A neutral missing Si atom (site 2 of 3) in NbTi₃Si₃Ge (space group Pm, No. 6) (32-atom supercell, referenced to the pure elements) was studied in DFT (PBEsol), where its formation energy E_f equals 2.39 eV.
A neutral Sn-on-Se antisite in rock-salt SnSe (tin-rich, 32 atoms/cell) was studied in DFT (PBEsol), where its formation energy E_f equals 0.85 eV.